Calculated properties

At the LAK on r2SCAN geometries level, an In atom (neighbours O at 2.09, 2.12, 2.20, 2.22 and 2.44 Å; nearest metal In at 3.17 Å; 4.61 Å from the defect) at an O vacancy holding one H (charge 0; as H on metal; the missing O was bonded to 2 Ga and 1 Zn; nearest metals Zn at 1.8 Å, Ga at 2.0 Å, Ga at 2.8 Å, Ga at 3.7 Å and Ga at 4.0 Å) in low-density non-crystalline InGaZnO<sub>4</sub> (mass density 5.24 g/cm³) (remark: a learned potential made the glass; this form is never the stable one in HSE06) shows a l = 0 component of the spin population in the atom's PAW augmentation sphere of 0.001 electrons, a p component of the local spin magnetization in the PAW sphere of 0.000 electrons and a d-orbital spin population in the atom's PAW sphere of 0.000 electrons. At the HSE06 on r2SCAN geometries level, an O atom (neighbours Ga at 1.88 Å (which has 4 O), Ga at 1.93 Å (3 O), Zn at 2.07 Å (4 O), Zn at 2.09 Å (4 O); 3.27 Å from the defect) at an O vacancy holding one H (charge 0; as H on metal; the missing O was bonded to 1 Ga and 2 Zn; nearest metals Ga at 1.8 Å, Zn at 1.9 Å, Zn at 1.9 Å, Zn at 3.2 Å and Zn at 3.3 Å) in amorphous Ga-Zn oxide (Ga:Zn = 1:5) (remark: a learned potential made the glass; it may ionize in a larger cell; this form is never the stable one in HSE06) shows a l = 0 component of the spin population in the atom's PAW augmentation sphere of 0.011 electrons and a p component of the local spin magnetization in the PAW sphere of 0.047 electrons.